DFT results

| formula | space group | system | method | remark | result |
|---|---|---|---|---|---|
| monoclinic zirconia | P2_1/c | N_O–Ti_Zr, charge +3, on the O site with 3 Zr at 2.05 to 2.16 Å, atom: N with 2 O at 1.44 to 1.46 Å, 1 Ti at 1.99 Å and 2 Zr at 2.49 to 2.84 Å, part of the defect | PBEsol ΔSCF on r²SCAN geometries | such values missed their lab check | N 1s XPS chemical shift vs. N on the O site (q = -1) 6.10 eV |
| amorphous Ga2O3 | - | Ga atom (bonded to 5 O; 3.81 Å from the defect) at an O vacancy (charge 0; the missing O was bonded to 3 Ga; nearest metals Ga at 1.6 Å, Ga at 1.7 Å, Ga at 1.8 Å, Ga at 3.2 Å and Ga at 3.4 Å) | r2SCAN | such values missed their lab check; a learned potential made the glass | ⁷¹Ga QCC (C_Q) -17.0 MHz; quadrupolar asymmetry 0.32 |
| clean Si(001)-(2×1) with a top layer of Ge | - | neutral S atom on Si's site, lateral cell area of 2.36 nm² | rev-vdW-DF2//r²SCAN+rVV10 | r2SCAN+rVV10 missed its lab check; its electronic state is in doubt; may include the trapping of the dopant's carrier; the dopant has lost some of that site's bonds | segregation energy from layer 9 to layer 6, negative if favorable -0.06 eV |
| hydroxylated α-Al2O3(0001), with 5.1 terminal OH and 5.1 bridging OH per nm² | - | recoil ejection of Al(OH) from the surface, one run with Al(OH) recoiling as a unit at an initial 14.98 eV along the outward normal, bound to the surface by 3 Al–O bonds, its Al starting 2.31 Å below the uppermost atom, 1.37 nm² supercell at 0 K | r²SCAN molecular dynamics | - | restoring force on Al(OH) at 6.62 fs 6.56 eV/Å; restoring force on Al(OH) at 13.56 fs 8.20 eV/Å; restoring force on Al(OH) at 23.37 fs 7.58 eV/Å; restoring force on Al(OH) at 35.37 fs 2.56 eV/Å; restoring force on Al(OH) at 54.87 fs 1.65 eV/Å; restoring force on Al(OH) at 80.32 fs 0.26 eV/Å |
| HfCp(NMe2)3 adsorbed on bare Ir(111) | - | coverage 0.98 per nm², intact | r²SCAN+rVV10 | partly dissociated, with a bond stretched by over 18% | closest bonding distance of adsorbate Hf to surface Ir 2.60 Å; closest bonding distance of adsorbate C to surface Ir 2.10 Å; largest change in Hf-C bond length on adsorption 2.332 Å; largest change in Hf-N bond length on adsorption 0.256 Å; maximum change in C–C bond length upon adsorption 0.095 Å |
| Sb on Si's site with added H near the interface of nitrided SiO2 on the polar faces of 4H-SiC | - | 3.1 Å into 4H-SiC from interface 1, Si face (0001) of 4H-SiC against nitrided SiO2 | r2SCAN | one site in one model; its depth differs with its charge; this method missed its lab check | Si-H bond distance, charge state 0 1.473 Å; harmonic Si-H stretch wavenumber, charge state 0 2267 cm^-1; anharmonic ν̃(Si–H) stretch, charge state 0 2199 cm^-1; harmonic Si-D stretching-mode wavenumber in the 0 charge state 1631 cm^-1; ν_anh(Si-D), charge 0 1596 cm^-1 |
| amorphous In-Ga oxide (In:Ga = 1:1) | - | Ga atom (with a share of the trapped electrons; neighbours O at 1.89, 1.92 and 1.94 Å; nearest metal In at 2.60 Å; 1.66 Å from the defect) at an O vacancy with one H 2.1 Å away (charge -1; as H on metal; the missing O was bonded to 3 Ga; the metals nearest to the vacant site are Ga at 1.7 Å, In at 1.7 Å, Ga at 2.7 Å, Ga at 3.3 Å and Ga at 3.4 Å) | HSE06 ΔSCF on r²SCAN geometries | not checked against measurements; a learned potential made the glass; metals trap two of the electrons, and in HSE06 such forms are almost never as stable as charge +1; includes a lasting rearrangement of the glass; without the cell's charged background, about 0.2 eV higher per unit of positive charge | ΔBE(Ga 2p) relative to the Ga mean in the defect-free film -0.08 eV |
| an O vacancy near the interface of amorphous SiO2 on β-Ga2O3(-201) | - | 5.8 Å into the amorphous SiO2 from interface 2, at a site bonded to 2 Si | HSE06 | one site in one model | total spin magnetic moment (q = 0) 0.00 μ_B; nearest Si–Si spacing across the vacancy for q = 0 2.54 Å |
| Ruddlesden-Popper Sr4Ti3O10 with 2 La for Sr and 2 Sc for Ti in 2 formula units | - | lowest arrangement found, stress-free, space group P1, the ideal Ruddlesden-Popper cell's axes a ≤ b, single domain at 0 K and fixed strain | r²SCAN+rVV10 with PBEsol's Born charges and ε∞ | this method missed its lab check; the Ruddlesden-Popper cell can't hold tilts that may lower it; the cell is polar, so this may be a frozen ferroelectric's response | smallest eigenvalue of the static dielectric tensor 25.0; middle eigenvalue of the static dielectric tensor 80.3; ε_static (largest eigenvalue) 96.5 |
| OH-terminated α-cristobalite SiO2(101) with 4.9 single Si-OH groups per nm² | - | band of the Si-O stretch of OH bonded to Si (mixed with the bend of OH bonded to Si; motion of the slab's own bonds; the higher in wavenumber of 2 such; 2 modes per cell) at the reacting site before the step O-SiMe3* + AlMe2(OiPr) → O-AlMe(OiPr)* + SiMe4 (earlier: SiMe3(NMe2) binds at O-H and loses NMe2 as HNMe2), A_cell = 1.6 nm² | PBEsol | not checked against measurements; rough, from few k-points | absolute IR intensity A per cell (E ∥ surface, both directions summed) 150 km/mol |
| gaseous Zr(OMe)4(NCMe) | - | name: (acetonitrile)tetramethoxozirconium | ωB97M-V//ωB97X-D3(BJ) | not checked against measurements | vertical IE 8.91 eV; first adiabatic ionization energy 7.84 eV; VDE of the anion after isomerisation 2.57 eV |
| amorphous indium gallium oxide with an atomic In:Ga ratio of 1:2 | - | O atom (bonded to 1 In and 2 Ga at 1.84 to 2.16 Å), pristine, quenched model 8 | LAK on r²SCAN geometries | such values missed their lab check; a learned potential made the glass | ¹⁷O QCC (C_Q) 5.08 MHz |
| mono-Cl-terminated Si(111), one Cl per top-layer Si | - | etch step F(g) → F (on the site's own Si), with none of the surface's bonds parted (the first reaction of F• near the Si-Si back bond of (*Si)3SiCl), A = 1.15 nm² per surface cell | RPBE//r²SCAN+rVV10 | r2SCAN+rVV10 missed its lab check on barriers; another bond may react more easily; its electronic state is in doubt; semilocal DFT tends to lower or remove radicals' barriers; the etchant has already bound at the start; the saddle covers only part of the step; the saddle may be that of another motion | Ea,rev 0.28 eV |
| interstitial hydrogen near the interface of SiO2 on (001) Si under a biaxial compression of 1.5% | - | amorphous SiO2 layer, 1.4 Å away from interface 1, bonded to 1 silicon when the charge is +1 and to 1 oxygen when it is -1 | HSE06 | one site in one model; its rebonding leaves an atom further out short of a bond; the H stays a proton, with its electrons on the stack's own atoms; this method missed its lab check | isotropic 29Si hyperfine parameter at the most spin-polarized atom in charge state 0 -220.7 MHz |
| polar orthorhombic (Pca21) Hf0.5Zr0.5O2 with Ga on 12.5% of the cation sites and compensating vacancies on 3.12% of the O sites | - | clamped to the polar phase's (001) plane at -2% biaxial strain, in its own lowest orientation, one quasi-random Hf14Zr14Ga4O62 cell | PBEsol | not checked against measurements | calculated bandgap (counting any defect levels) 3.78 eV |
| (0001)-oriented β-Si3N4 with surface concentrations of 6.0 × 10¹⁴ NH2/cm² and 6.0 × 10¹⁴ NH/cm² | - | C atom (in a molecule with no bond to the surface; bonded to 2 H, N and C; C-N 1.46 Å, C-C 1.52 Å) of intact adsorbed Ta(NtBu)(NEt2)3, coverage = 0.67/nm2 | HSE06 ΔSCF on r²SCAN+rVV10 geometries | its lab check passed, but had no case like this | C 1s binding energy (referenced to the vacuum level of the adsorbate-free surface, calibrated to one measured line) 289.46 eV |